First-principles data

DFT-r2SCAN gives Y2RhGa (P21/m, No. 11) an elastic modulus c44 of 25.4 GPa, an elastic modulus c55 of 16.4 GPa, an elastic modulus c66 of 30.3 GPa, an elastic modulus c15 of -0.9 GPa, an elastic modulus c25 of 3.7 GPa and an elastic modulus c35 of -2.0 GPa.

DFT-r2SCAN predicts that BaLaZn2Si2 (P-3m1, No. 164) has a Zn–Si nearest-neighbor distance of 2.47 angstrom, a La–Zn nearest-neighbor distance of 3.25 angstrom and a Ba–Si nearest-neighbor distance of 3.54 angstrom.

r²SCAN+U gives La2BiNiO6 (P21/c, No. 14) a Ni–O nearest-neighbor distance of 2.08 angstrom, a Bi–O nearest-neighbor distance of 2.23 angstrom and a La–O nearest-neighbor distance of 2.39 angstrom.

DFT-r2SCAN predicts that RhTi3Se6 (R-3, No. 148) (remark: metallic, and in good metals electrons carry most of the heat) has a Pugh ratio (K/G) of 1.51, a longitudinal sound velocity vL of 4.78 km/s, a S-wave velocity VS of 2.83 km/s, a vm of 3.14 km/s, a T_Debye of 345 K and a minimum phonon thermal conductivity of 0.79 W/mK.